DFT results

CGe$_2$Si$_2$Zr (Cm) was studied in DFT (r2SCAN), where its E$_f$ equals 0.10 eV per atom. Within DFT-PBEsol, As$_3$Sn$_4$ (R$\bar{3}$m) (+3.6% uniaxial strain along [1-100]) is found to have an average lateral strain of -1.152 %. ordered HgSe$_{0.75}$Te$_{0.25}$ (P3m1) was studied in SevenNet-0 (machine-learned potential), where its second-order elastic constant C$_{44}$ equals 7.43 GPa, its Poisson's ratio ν$_H$ in the Hill approximation equals 0.411, its v$_L$ (polycrystal) equals 2.560 km/s, its transverse elastic wave velocity in the polycrystal equals 0.997 km/s and its Debye temperature derived from elastic moduli equals 105.6 K. Br$_3$Fe (R$\bar{3}$) was studied in rVV10, where its lattice constant a equals 6.480 Å, its c equals 17.86 Å, its volumetric mass density equals 4.535 g/cm³, its average nearest-neighbor distance equals 2.481 Å, its minimum distance from Fe to its nearest neighbors equals 2.481 Å and its maximum distance from Fe to its first-shell neighbors equals 2.667 Å. Measurements on it find a = 6.42, c = 18.4 Å (α-TiCl3 type, X-ray diffraction) and a density of 4.5 g/cm³ (hexagonal).